Calculated properties

O vacancy near the interface of monoclinic HfO2 with its (001) face on amorphous SiO2, 0.8 Å into the monoclinic HfO2 from interface 2
functional: HISS
remark: one site in one model; the same calculation in HSE06 missed its lab check
transition level above valence band of monoclinic HfO2 (+1/0): 4.86 eV
transition level above valence band of monoclinic HfO2 (0/-1): 6.12 eV

Ir(cod)(Cp)* → Ir(cyclo-CCHCHCHCH)(cod)* + H* step on Ir(111), cod: 1,5-cyclooctadiene
functional: harmonic transition-state theory on optB88-vdW//rev-vdW-DF2
remark: the same calculation in rev-vdW-DF2 missed its lab check on barriers; an adsorbate's ring lies on the surface, and has nearly left its metal; the barrier may be too low, as DFT didn't follow the whole path
log10 of the backward rate constant in s⁻¹ (300 °C, per site at unit coverages): -10.1

amorphous In-Ga-Zn-O (In:Ga:Zn = 1:4:1), O atom (neighbours Ga at 1.88 Å (which has 4 O), Ga at 1.96 Å (5 O), Ga at 2.02 Å (5 O); 2.61 Å from the defect) at an O vacancy (charge +2; the missing O was bonded to 1 In and 2 Ga; nearest metals In at 1.8 Å, Ga at 2.2 Å, Ga at 2.5 Å, In at 3.2 Å and Ga at 3.5 Å)
functional: r²SCAN with half a core hole
remark: such values missed their lab check; a learned potential made the glass; includes a lasting rearrangement of the glass
shift of the onset of the O K-edge absorption (relative to the same atom without the defect): 0.21 eV
shift of the centroid of the O K-edge absorption (relative to the same atom without the defect): -0.17 eV

amorphous InGaZnO4 surface with OH at an areal density of 6.9 nm⁻², N atom (in C12H29N3Ta; bonded to 2 C and Ta) of the adsorbed product of the step O-H* + Ta(NtBu)(NEt2)3 → O-Ta(NtBu)(NEt2)2* + HNEt2, coverage 0.86 per nm²
functional: r²SCAN ΔSCF on r²SCAN+rVV10 geometries
remark: its lab check passed, but had no case like this; one small patch, and a learned potential made the glass; the surface is metastable, as it has a lower form; the product may have lower forms
core-level N 1s binding energy (from the vacuum level of the adsorbate-free surface, calibrated to one measured line): 402.23 eV

Si vacancy with 2 N in place of 2 C beside it near the interface of nitrided SiO2 on the polar faces of 4H-SiC, 3.2 Å into the 4H-SiC from interface 1, the Si face, (0001), of 4H-SiC against nitrided SiO2
functional: r2SCAN
remark: one site in one model; shallow levels aren't counted; a broken-symmetry spin state
stable charge with the Fermi level at the VBM of 4H-SiC: 0.00 e
stable charge with the Fermi level at the CBM of 4H-SiC: -2 e

reaction MoH2Cp2* → MoH2(Cp)* + (Cp)* on Mo(110) precovered with 1.1 (Cp) per nm², 1.75 nm² cell
functional: rev-vdW-DF2
magnitude of the transition state's imaginary frequency (rigid slab): 77 cm-1
zero-point correction to the forward barrier: -0.01 eV

amorphous SiBCN with 8% H (modelled as Si28B24N54C8H10), reaction Si-C + CH3OH → Si-OCH3 + H-C of one molecule with one Si-C bond, at one 1.81 Å bond picked as typical, with the attacked Si bonded to 2 N and 2 C, and the leaving C to 2 B and 2 Si at angles of 81°, 104° and 132° to the bond
functional: transition-state theory on r²SCAN+rVV10
remark: not checked against measurements; the glass is a bond-switching model; other bonds change too; this glass's gap and easiest reactions may be those of defects; may be several orders of magnitude too high; rough, as the saddle's unstable mode wasn't resolved; the attacked bond doesn't fully break; no tunnelling or back reaction
log10 of the rate constant in s⁻¹ (once the molecule is beside the bond, 25 °C): -35.5
log10 of the rate per bond in s⁻¹ (in equilibrium with the gas at 1 bar, 25 °C): -35.5

wurtzite GaN [P6_3mc], chromium replacing gallium, charge -1, spin 2, about C3v symmetry, nucleus: Ga with 4 N at 1.91 to 1.96 Å, 3.19 Å from the atom with the most spin, mean of 3 alike
functional: HSE06
quadrupole coupling eQVzz/h of ⁶⁹Ga: -9.16 MHz
field-gradient asymmetry η: 0.15
net spin on the atom (in its Voronoi cell): 0.004 electrons
net s spin on the atom (in its PAW sphere): 0.001 electrons
net p spin on the atom (in its PAW sphere): 0.001 electrons
net d spin on the atom (in its PAW sphere): 0.001 electrons

α-cristobalite SiO2(101) with 4.9 single silanols per nm², reaction Y-O-H* + Sn(NMe2)4 → Y-O-Sn(NMe2)3* + HNMe2 (next cycle's ligand exchange; following O-H* + YCp3 → O-Y(C5H5)2* + CpH and then O-Y(C5H5)2* + H2O → O-Y(C5H5)(OH)* + CpH and then O-Y(C5H5)(OH)* + H2O → O-Y(OH)2* + CpH; the grafted Y is bonded to three O and one OH of the surface), 1.63 nm² cell
functional: r²SCAN+rVV10
remark: a surface group had already gained or lost an atom, unlike in the equation; the starting fragment isn't quite the equation's
highest occupied level of the slab (after the step, with any gaseous product gone, relative to vacuum): -5.25 eV
lowest unoccupied level of the slab (after the step, with any gaseous product gone, relative to vacuum): -1.45 eV
change in the cell's outward dipole (after the step, with any gaseous product gone, from the surface before the step): 0.67 e Å

4H-CSi [P6_3mc], silicon antisite on the carbon site neighboring a silicon antisite on the carbon site, in its lowest form at each charge
functional: DD-r²SCAN
remark: its two charges lie on unlike sites or axes; not checked against measurements
transition level above valence band (+1/0): 1.34 eV
pressure coefficient of the transition level's height above the valence band (+1/0): 12 meV/GPa
pressure coefficient of the transition level's depth below the conduction band (+1/0): -9 meV/GPa

excess Hf atom in non-crystalline Ta50C25N25, relaxed from the largest voids, mean over sites
functional: RPBE on r²SCAN geometries
remark: the same calculation in r2SCAN missed its lab check; a learned potential made the glass; some hops end in hardly any well; single hops understate the barrier to diffusion
barrier of the easiest single hop: 2.32 eV
solution energy at the easiest hop's saddle (against bulk Hf): 1.45 eV

otherwise clean (110)-oriented AlSb surface, reaction C2H5* + H* → C2H6(g) (recombinative desorption) at two bonded surface atoms (Al-C2H5 and Sb-H), 1.61 nm² cell
functional: r²SCAN+rVV10
C-H distance at the transition state (a bond that the reaction forms): 1.65 Å
Al-C distance at the transition state (a bond that the reaction breaks): 2.10 Å
Sb-H distance at the transition state (a bond that the reaction breaks): 2.01 Å
lower bound on the transition state's imaginary frequency: 956 cm-1